DFT results

## In₂Zn₂CdO₆ in R3m
DFT-PBE results
conduction-band effective mass: 0.12 m_e

## PbZrBa₂O₆ in I4/m
DFT-r2SCAN results
conduction-band effective mass: 0.38 m_e

## AlGaPSb in Pmm2
DFT-PBE results
conduction-band effective mass: 0.16 m_e

## YBi2O4Cl in P4/mmm
DFT-r2SCAN results
conduction-band effective mass: 0.28 m_e

## BeCdSeTe in P3m1
DFT-PBE results
conduction-band effective mass: 0.11 m_e

## GePSe₃ in P2₁/c
DFT-PBEsol results
conduction-band effective mass: 0.71 m_e

## GaKO2 in P63/mmc
DFT-PBEsol results
conduction-band effective mass: 0.33 m_e

## PbCd₂GeO₆ in R3
LAK results
conduction-band effective mass: 0.17 m_e

## tungstyl chloride (WO₂Cl₂) in Pmc2₁, uniaxial [100] strain of -1%
r2SCAN+rVV10 results
remark: doubtful
conduction-band effective mass: 0.67 m_e

## Li3Cl2F in I4/mmm
MS2 results
conduction-band effective mass: 0.57 m_e

## Ge₂SbBiS₅ in P3m1
r2SCAN+rVV10 results
conduction-band effective mass: 0.26 m_e

## Mg₂Cd₄S₃Se₃ in P3m1
DFT-PBEsol results
conduction-band effective mass: 0.13 m_e